## In2Sb2SeSTe4 (Cm)
DFT (LDA) results
mixing enthalpy with respect to C2/m InSbSeTe2 and C2/m InSbSTe2: 3.794 meV atom⁻¹